Calculated properties

Task: estimate the MACE-MPA-0 (machine-learned potential) result for Ni3P (P6_322, #182).
Answer: elastic modulus C11 -3399 GPa, elastic modulus C12 3739 GPa, elastic modulus C13 127.2 GPa, elastic modulus C33 136.8 GPa and elastic modulus C44 -16.53 GPa